Relaxed structures from a DFT study of the etch step (*Ge)GeBr3 + H2O(g) → *GeH + GeBr3(OH)(g) (H2O breaking the last Ge-Ge back bond) on Ge(111), with one H on each top Ge atom

They can include metastable forms, forms that only their symmetry keeps from distorting, and reference structures, such as a clean host or a free molecule. Many lattices were held, and may come from another functional. Learned potentials proposed many of the starting structures, and made any amorphous part.

A slab (3 Br, 55 Ge and 17 H atoms), relaxed in r2SCAN+rVV10 with the first 27 atoms held:
75
Lattice="11.9997 0 0 -5.9999 10.3921 0 0 0 27.5" pbc="T T F"
H 0 0 6
H 4 0 6
H 8 0 6
H -2 3.464 6
H 2 3.464 6
H 6 3.464 6
H -4 6.928 6
H 0 6.928 6
H 4 6.928 6
Ge 0 0 7.541
Ge 4 0 7.541
Ge 8 0 7.541
Ge -2 3.464 7.541
Ge 2 3.464 7.541
Ge 6 3.464 7.541
Ge -4 6.928 7.541
Ge 0 6.928 7.541
Ge 4 6.928 7.541
Ge 0 2.309 8.358
Ge 4 2.309 8.358
Ge 8 2.309 8.358
Ge -2 5.773 8.358
Ge 2 5.773 8.358
Ge 6 5.773 8.358
Ge -4 9.237 8.358
Ge 0 9.237 8.358
Ge 4 9.237 8.358
Ge -0.006 2.31 10.796
Ge 4 2.311 10.788
Ge 8.006 2.309 10.795
Ge -1.998 5.767 10.796
Ge 1.998 5.77 10.804
Ge 6.002 5.769 10.804
Ge -4.002 9.235 10.788
Ge 0.004 9.234 10.788
Ge 4.001 9.235 10.803
Ge 10 1.15 11.631
Ge 2.001 1.154 11.588
Ge 6.002 1.152 11.587
Ge 0.001 4.615 11.633
Ge 4 4.617 11.629
Ge 8.004 4.615 11.626
Ge -1.998 8.082 11.589
Ge 2.003 8.078 11.626
Ge 6.002 8.078 11.626
Ge 2.006 1.15 14.015
Ge 5.996 1.145 14.015
Ge -2.001 8.088 14.016
Ge 10.001 1.148 14.079
Ge 0.002 4.615 14.082
Ge 4.004 4.578 14.087
Ge 8.004 4.613 14.072
Ge 1.97 8.093 14.083
Ge 6.03 8.092 14.082
Ge 0.022 0.016 14.847
Ge 6.019 3.43 14.849
Ge -3.969 6.924 14.849
Ge 4.001 6.922 14.794
Ge -1.999 10.39 14.812
Ge 7.984 0.015 14.851
Ge 1.993 3.433 14.854
Ge -1.997 3.458 14.86
Ge -0.031 6.929 14.851
H 0.094 0.049 16.388
H 7.919 0.045 16.393
H 6.022 3.349 16.39
H 2.002 3.353 16.395
H 10.002 3.458 16.41
H -3.905 6.962 16.391
H -0.091 6.976 16.392
H -1.995 10.388 16.361
Ge 4.004 6.92 17.251
Br 5.834 5.822 18.167
Br 2.138 5.881 18.163
Br 4.036 9.053 18.171

A slab (3 Br, 55 Ge, 19 H and 1 O atoms), relaxed in r2SCAN+rVV10 with the first 27 atoms held:
78
Lattice="11.9997 0 0 -5.9999 10.3921 0 0 0 27.5" pbc="T T F"
H 0 0 6
H 4 0 6
H 8 0 6
H -2 3.464 6
H 2 3.464 6
H 6 3.464 6
H -4 6.928 6
H 0 6.928 6
H 4 6.928 6
Ge 0 0 7.541
Ge 4 0 7.541
Ge 8 0 7.541
Ge -2 3.464 7.541
Ge 2 3.464 7.541
Ge 6 3.464 7.541
Ge -4 6.928 7.541
Ge 0 6.928 7.541
Ge 4 6.928 7.541
Ge 0 2.309 8.358
Ge 4 2.309 8.358
Ge 8 2.309 8.358
Ge -2 5.773 8.358
Ge 2 5.773 8.358
Ge 6 5.773 8.358
Ge -4 9.237 8.358
Ge 0 9.237 8.358
Ge 4 9.237 8.358
Ge 0.003 2.31 10.794
Ge 4.002 2.309 10.79
Ge 7.999 2.306 10.784
Ge -1.994 5.77 10.794
Ge 2.002 5.769 10.805
Ge 6.004 5.779 10.806
Ge -3.999 9.237 10.794
Ge 0.003 9.231 10.791
Ge 4.008 9.232 10.805
Ge 6.001 1.148 11.59
Ge 2.006 1.153 11.602
Ge 10 1.154 11.599
Ge 0.004 4.615 11.63
Ge 4.007 4.618 11.628
Ge 8.005 4.612 11.602
Ge -1.998 8.082 11.6
Ge 2.007 8.078 11.629
Ge 6.009 8.084 11.655
Ge 5.99 1.138 14.019
Ge 2.017 1.151 14.036
Ge 10.001 1.158 14.033
Ge 8.007 4.61 14.038
Ge -1.995 8.09 14.034
Ge 0.007 4.616 14.077
Ge 4.014 4.577 14.086
Ge 1.982 8.097 14.088
Ge 6.055 8.109 14.126
Ge 7.997 0.026 14.836
Ge 0.008 0.051 14.848
Ge 6.032 3.428 14.837
Ge 10.001 3.457 14.84
Ge 4.018 6.925 14.788
Ge -1.995 10.386 14.848
Ge 1.999 3.441 14.857
Ge -3.95 6.901 14.856
Ge -0.018 6.928 14.853
H 4.034 0.009 16.391
H 7.961 0.065 16.38
H -0.013 0.196 16.378
H 2.007 3.379 16.4
H 6.044 3.366 16.38
H 9.988 3.443 16.389
H -3.86 6.828 16.389
H -0.074 6.962 16.396
Ge 4.027 6.913 17.253
O -4.305 9.154 17.627
H -5.237 9.186 17.88
Br 5.865 5.829 18.186
Br 2.168 5.903 18.206
H -3.94 8.456 18.181
Br 4.096 9.059 18.192

A slab (3 Br, 55 Ge, 19 H and 1 O atoms), relaxed in r2SCAN+rVV10 with the first 27 atoms held:
78
Lattice="11.9997 0 0 -5.9999 10.3921 0 0 0 27.5" pbc="T T F"
H 0 0 6
H 4 0 6
H 8 0 6
H -2 3.464 6
H 2 3.464 6
H 6 3.464 6
H -4 6.928 6
H 0 6.928 6
H 4 6.928 6
Ge 0 0 7.541
Ge 4 0 7.541
Ge 8 0 7.541
Ge -2 3.464 7.541
Ge 2 3.464 7.541
Ge 6 3.464 7.541
Ge -4 6.928 7.541
Ge 0 6.928 7.541
Ge 4 6.928 7.541
Ge 0 2.309 8.358
Ge 4 2.309 8.358
Ge 8 2.309 8.358
Ge -2 5.773 8.358
Ge 2 5.773 8.358
Ge 6 5.773 8.358
Ge -4 9.237 8.358
Ge 0 9.237 8.358
Ge 4 9.237 8.358
Ge -0.001 2.311 10.794
Ge 4.001 2.31 10.792
Ge 7.999 2.31 10.792
Ge -1.998 5.774 10.794
Ge 2.001 5.774 10.796
Ge 5.999 5.778 10.797
Ge -4.001 9.239 10.796
Ge 0.003 9.236 10.792
Ge 4.002 9.238 10.798
Ge 2.002 1.156 11.608
Ge 6.001 1.152 11.606
Ge 10 1.156 11.611
Ge 0.002 4.619 11.614
Ge 4.003 4.616 11.613
Ge 8 4.62 11.604
Ge -1.997 8.083 11.609
Ge 2.002 8.083 11.616
Ge 6.003 8.085 11.63
Ge 6.004 1.146 14.045
Ge 2.001 1.158 14.048
Ge 8.003 4.613 14.045
Ge 10.002 1.158 14.052
Ge 0.002 4.62 14.059
Ge 4.007 4.617 14.056
Ge -1.989 8.089 14.053
Ge 2.005 8.086 14.06
Ge 5.997 8.099 14.081
Ge 4.001 0.004 14.84
Ge 8.006 0.002 14.848
Ge -1.999 3.466 14.843
Ge 2.006 3.465 14.842
Ge 6.008 3.452 14.829
Ge -3.991 6.926 14.82
Ge 0.007 6.929 14.849
Ge 4.002 6.924 14.834
Ge 0.004 0.022 14.855
H 4.007 0 16.391
H 8.003 0.01 16.398
H 0.012 0.059 16.398
H 6.03 3.429 16.378
H 2.007 3.456 16.392
H 9.989 3.472 16.394
H -3.943 6.893 16.383
H 0.001 6.928 16.399
H 3.979 6.912 16.372
H 6.862 7.776 17.549
O 6.163 8.329 17.932
Br 5.338 5.224 18.727
Br 3.122 8.264 19.046
Ge 5.249 7.468 19.157
Br 6.107 7.873 21.229

A slab (3 Br, 55 Ge, 19 H and 1 O atoms), relaxed in r2SCAN+rVV10 with the first 27 atoms held:
78
Lattice="11.9997 0 0 -5.9999 10.3921 0 0 0 27.5" pbc="T T F"
H 0 0 6
H 4 0 6
H 8 0 6
H -2 3.464 6
H 2 3.464 6
H 6 3.464 6
H -4 6.928 6
H 0 6.928 6
H 4 6.928 6
Ge 0 0 7.541
Ge 4 0 7.541
Ge 8 0 7.541
Ge -2 3.464 7.541
Ge 2 3.464 7.541
Ge 6 3.464 7.541
Ge -4 6.928 7.541
Ge 0 6.928 7.541
Ge 4 6.928 7.541
Ge 0 2.309 8.358
Ge 4 2.309 8.358
Ge 8 2.309 8.358
Ge -2 5.773 8.358
Ge 2 5.773 8.358
Ge 6 5.773 8.358
Ge -4 9.237 8.358
Ge 0 9.237 8.358
Ge 4 9.237 8.358
Ge 0.002 2.313 10.794
Ge 4 2.313 10.791
Ge 8 2.306 10.784
Ge -1.996 5.769 10.793
Ge 2.001 5.776 10.803
Ge 6.002 5.778 10.804
Ge -4.001 9.235 10.793
Ge 0.002 9.234 10.79
Ge 4.007 9.234 10.805
Ge 2.005 1.152 11.597
Ge 6 1.151 11.59
Ge 10 1.156 11.602
Ge 0.005 4.619 11.626
Ge 4.003 4.623 11.629
Ge 8.003 4.611 11.6
Ge -1.997 8.082 11.597
Ge 2.006 8.083 11.631
Ge 6.007 8.082 11.651
Ge 2.016 1.148 14.029
Ge 5.987 1.145 14.018
Ge 10.001 1.156 14.039
Ge 8.006 4.61 14.036
Ge -1.989 8.092 14.03
Ge 0.006 4.616 14.072
Ge 4.008 4.584 14.09
Ge 1.975 8.104 14.09
Ge 6.054 8.103 14.12
Ge 0.01 0.041 14.844
Ge 7.991 0.032 14.839
Ge 6.027 3.436 14.838
Ge 10.001 3.458 14.835
Ge -3.943 6.902 14.845
Ge 4.012 6.932 14.792
Ge -1.996 10.388 14.846
Ge 1.995 3.437 14.854
Ge -0.018 6.926 14.856
H 4.026 0.003 16.39
H 7.946 0.07 16.382
H -0.003 0.154 16.378
H 1.996 3.369 16.397
H 6.043 3.375 16.381
H 9.99 3.449 16.384
H -3.831 6.815 16.376
H -0.072 6.957 16.399
Ge 4.018 6.942 17.258
O -4.26 8.995 17.708
H -4.613 8.131 17.958
H -4.861 9.614 18.136
Br 2.205 5.856 18.214
Br 5.897 5.905 18.191
Br 4.017 9.074 18.202

A slab (3 Br, 55 Ge, 19 H and 1 O atoms), relaxed in r2SCAN+rVV10 with the first 27 atoms held:
78
Lattice="11.9997 0 0 -5.9999 10.3921 0 0 0 27.5" pbc="T T F"
H 0 0 6
H 4 0 6
H 8 0 6
H -2 3.464 6
H 2 3.464 6
H 6 3.464 6
H -4 6.928 6
H 0 6.928 6
H 4 6.928 6
Ge 0 0 7.541
Ge 4 0 7.541
Ge 8 0 7.541
Ge -2 3.464 7.541
Ge 2 3.464 7.541
Ge 6 3.464 7.541
Ge -4 6.928 7.541
Ge 0 6.928 7.541
Ge 4 6.928 7.541
Ge 0 2.309 8.358
Ge 4 2.309 8.358
Ge 8 2.309 8.358
Ge -2 5.773 8.358
Ge 2 5.773 8.358
Ge 6 5.773 8.358
Ge -4 9.237 8.358
Ge 0 9.237 8.358
Ge 4 9.237 8.358
Ge 0 2.313 10.797
Ge 4.001 2.302 10.796
Ge 8.002 2.315 10.798
Ge -2.001 5.765 10.797
Ge 1.995 5.766 10.8
Ge 6.008 5.765 10.799
Ge -3.992 9.24 10.788
Ge -0.002 9.235 10.788
Ge 4 9.245 10.795
Ge 6.006 1.148 11.602
Ge 1.998 1.153 11.612
Ge 10.001 1.159 11.626
Ge -0.002 4.617 11.636
Ge 4.002 4.616 11.616
Ge 8.005 4.618 11.647
Ge -1.996 8.077 11.604
Ge 2.004 8.079 11.605
Ge 6.004 8.082 11.591
Ge 6.001 1.138 14.036
Ge -1.998 8.084 14.04
Ge 6.043 8.096 14.035
Ge 2.005 1.144 14.052
Ge 10.003 1.161 14.071
Ge 4.006 4.55 14.071
Ge 0.003 4.612 14.082
Ge 8.004 4.617 14.1
Ge 1.965 8.095 14.058
Ge 4.009 6.911 14.692
Ge -1.993 10.385 14.843
Ge 0.002 0.001 14.851
Ge 8.004 0.006 14.854
Ge 1.99 3.439 14.867
Ge 6.02 3.426 14.854
Ge -1.994 3.463 14.881
Ge -3.981 6.932 14.86
Ge -0.014 6.923 14.858
H 2.01 3.412 16.408
H 5.983 3.357 16.389
H -1.981 3.451 16.428
H -3.961 7.015 16.4
H -0.015 6.965 16.401
H -5.981 10.37 16.397
H -1.986 10.384 16.391
H 1.984 10.391 16.401
Br 4.151 7.08 17.143
H 6.491 5.805 17.723
O 7.158 5.145 17.946
H 6.642 4.447 18.37
Br 0.951 5.223 18.617
Br 4.119 3.414 18.701
Ge 3.193 5.541 19.307
